Calculations on ZnEt2 adsorbed on bare Ge(100), with buckled dimers (p(2×2)) (intact molecule, surface coverage 0.78 nm^-2) with rev-vdW-DF2//r2SCAN+rVV10 (remark: the same calculation in r2SCAN+rVV10 missed its lab check; at best metastable, as a reacted form is lower in r2SCAN+rVV10) yield an adsorption energy, negative when adsorption is favourable of -0.75 eV.

Calculations on SiMeCl3 adsorbed on bare Si(100), with buckled dimers (p(2×2)) (coverage 0.85 per nm², intact) with ωB97M-V//r2SCAN+rVV10 (remark: the same calculation in r2SCAN+rVV10 missed its lab check; at best metastable, as a reacted form is lower in r2SCAN+rVV10) yield an adsorption energy, negative when adsorption is favourable of -0.63 eV.

With HSE06-D3//r2SCAN+rVV10, we obtain for AlMe2(OiPr) adsorbed on hydroxylated monoclinic HfO2(-111), with 2.3 terminal OH and 2.3 bridging OH per nm² (intact molecule, surface coverage 0.76 nm^-2) (remark: not checked against measurements; counts from the monomer, though the vapour can be largely dimers) an adsorption energy, negative when adsorption is favourable of -3.32 eV.

With ωB97M-V//r2SCAN+rVV10, we obtain for CF<sub>3</sub>COOH adsorbed on hydroxylated α-cristobalite SiO<sub>2</sub>(101) with 4.9 single Si–OH groups per nm² (intact molecule, surface coverage 0.61 nm^-2) (remark: the same calculation in r2SCAN+rVV10 missed its lab check) an adsorption energy, negative when adsorption is favourable of -0.85 eV.

With RPBE-D3//r2SCAN+rVV10, we obtain for RuO<sub>4</sub>/α-MoO<sub>3</sub>(010) (clean surface) (intact molecule, surface coverage 0.77 nm^-2) (remark: not checked against measurements) an adsorption energy, negative when adsorption is favourable of -0.32 eV.

With ωB97M-V//r2SCAN+rVV10, we obtain for adsorbed CH<sub>2</sub> on amorphous Al<sub>2</sub>O<sub>3</sub> at an OH coverage of 7.2 groups per nm² (intact molecule, surface coverage 0.90 nm^-2) (remark: not checked against measurements; one small patch, and a learned potential made the glass; the surface is metastable, as it has a lower form; at best metastable, as a reacted form is lower in r2SCAN+rVV10; a bond of the surface opens) an adsorption energy, negative when adsorption is favourable of -2.71 eV.

Calculations on CH<sub>4</sub> on free-standing monolayer MoS<sub>2</sub> with 1/16 of the top-layer S atoms removed (intact molecule, surface coverage 0.72 nm^-2) with rev-vdW-DF2//r2SCAN+rVV10 (remark: not checked against measurements) yield an adsorption energy, negative when adsorption is favourable of -0.16 eV.

Calculations on AlHMe2 adsorbed on bare Ru(0001) (intact molecule, surface coverage 0.99 nm^-2) with rev-vdW-DF2 (remark: the same calculation in r2SCAN+rVV10 missed its lab check; counts from the monomer, though the vapour can be largely dimers; at best metastable, as a reacted form is lower in r2SCAN+rVV10) yield an adsorption energy, negative when adsorption is favourable of -2.57 eV.

Calculations on SiH<sub>2</sub>F<sub>2</sub>(ads) on CoSi<sub>2</sub>(111) with Si termination with RPBE//rev-vdW-DF2 (remark: the same calculation in rev-vdW-DF2 missed its lab check) yield a surface binding energy of the adsorbate, E<sub>b</sub> (negative if bound) of 0.09 eV and an E<sub>f</sub> [HF(g)/SiH<sub>4</sub>(g)/H<sub>2</sub>(g) reference] of -2.13 eV.

With rev-vdW-DF2, we obtain for Al(CH3CH(CH2)CH3)2(EtCp) adsorbed on Al/Co-terminated CoAl(110) (remark: this method missed its lab check; the program warned about an electronic state) a surface binding energy of the adsorbate, E<sub>b</sub> (negative if bound) of -3.07 eV and a formation energy referenced to solid Al and gas-phase CH<sub>4</sub> and H<sub>2</sub> of 8.97 eV.

Calculations on Si<sub>0.5</sub>Ge<sub>0.5</sub>(100) with OH on each dimer's Si and H on its Ge, on alternate sides of the row, with adsorbed HBr (intact molecule, surface coverage 0.82 nm^-2) with RPBE-D3//r2SCAN+rVV10 (remark: not checked against measurements; one random arrangement of the alloy) yield an adsorption energy, negative when adsorption is favourable of -0.42 eV.

With rev-vdW-DF2, we obtain for Mo(C<sub>6</sub>H<sub>6</sub>)<sub>2</sub> on (1×1)-H/Co(0001), H at fcc sites (intact molecule, surface coverage 1.19 nm^-2) (remark: not checked against measurements) an adsorption energy, negative when adsorption is favourable of -0.91 eV.